| crystal | symmetry | system | method | remark | result |
|---|---|---|---|---|---|
| monoclinic S1 Se2 Sn2 Te1 | Cm | - | PET-MAD-S 1.6+D3(BJ) (machine-learned potential) | doubtful: it relaxed to a cell whose proportions differ from the given one's by over 8% | formation energy -0.28 eV/atom |
| tetragonal barium silver silicide (BaAg2Si2) | I4/mmm | - | BEEF-vdW | without LO-TO splitting | highest zone-center phonon frequency 366 cm-1 |
| rhombohedral ordered Cd0.4Hg0.6Te | R3m | - | PBEsol | - | volume 34.4 Å³/atom |
| hexagonal lanthanum gallium zinc germanide (La2GaZn2Ge) | P-6m2 | - | r2SCAN | - | volume 23.6 Å³/atom |
| tetragonal Zr-Sc-Au compound Zr3ScAu4 | I4mm | - | r2SCAN+SOC | - | volume 19.8 Å³/atom |
| tetragonal Ta-Fe-Pt-Pd compound TaFePtPd | I-4m2 | +2% biaxial (001) strain at constant perpendicular cell length | MS1 | - | net magnetic moment 0.51 μB/atom |
| tetragonal V-Pb compound V2Pb | I4/mmm | - | r2SCAN+SOC | - | density of states within about 0.2 eV of the Fermi level 0.647 states/eV per atom; mean Fermi velocity 2.844 10⁵ m/s |
| monoclinic C1 La4 S2 Se1 | P2/m | same cell size and shape as Y4CSeS2 | r2SCAN | - | phonon-limited resistivity at 300 K 33.0 μΩ cm |
| trigonal Hg4 Se5 Sn2 Te1 | P3m1 | - | r2SCAN | - | formation energy -0.18 eV/atom |
| tetragonal C1 La1 Mo2 Si2 | P4/mmm | - | r2SCAN | without LO-TO splitting | highest zone-center phonon frequency 509 cm-1 |
| orthorhombic strontium cadmium silicide (Sr2CdSi) | Amm2 | same cell size and shape as Sr2InSi | MS2 | - | density of states within about 0.2 eV of the Fermi level 0.690 states/eV per atom; mean Fermi velocity 2.440 10⁵ m/s |
| tetragonal Rh-Fe-Al compound Rh2FeAl | P4/mmm | - | PBEsol | without LO-TO splitting | highest zone-center phonon frequency 319 cm-1 |
| hexagonal Ba-Sn compound BaSn2 | P63/mmc | - | r2SCAN | - | formation energy -0.65 eV/atom |
| trigonal C1 O1 Ta2 | P3m1 | - | r2SCAN+D3(BJ) | - | resistivity times mean free path, ρλ (along c) 104.6 10⁻¹⁶ Ω m² |
| hexagonal Ta-Ir-Ni compound TaIrNi | P63/mmc | - | HISS | - | calculated band gap 0.00 eV |
| trigonal Bi1 O6 Sb1 Sr1 | P312 | - | r2SCAN | without LO-TO splitting | highest zone-center phonon frequency 643 cm-1 |